DFT results

At the r²SCAN+rVV10 level, Sn(NMe2)4 adsorbed on fluorinated monoclinic HfO2(-111), with 18.3 F per nm² (adsorbed without dissociation, 0.76/nm²) (remark: not checked against measurements; the surface is metastable, as it has a lower form; a bond of the surface opens) shows a ΔE_ads (negative means binding) of -2.39 eV.

According to RPBE-D3//r²SCAN+rVV10, BCl3 adsorbed on amorphous SiO2 (F: 4.1 nm⁻²) (adsorbed without dissociation, 0.69/nm²) (remark: not checked against measurements; one small patch, and a learned potential made the glass; the surface is metastable, as it has a lower form; at best metastable, as a reacted form is lower in r2SCAN+rVV10) has a ΔE_ads (negative means binding) of -0.39 eV.

At the HSE06-D3//r²SCAN+rVV10 level, vinyltrimethylsilane adsorbed on hydroxylated α-Al2O3(0001), with 15.3 bridging OH per nm² (adsorbed without dissociation, 0.73/nm²) (remark: not checked against measurements) shows a ΔE_ads (negative means binding) of -0.68 eV.

According to rev-vdW-DF2//r²SCAN+rVV10, Si(100)-(2×1) with one H on each dimer atom and adsorbed GeCl4 (adsorbed without dissociation, 0.85/nm²) (remark: not checked against measurements; at best metastable, as a reacted form is lower in r2SCAN+rVV10) has a ΔE_ads (negative means binding) of -0.32 eV.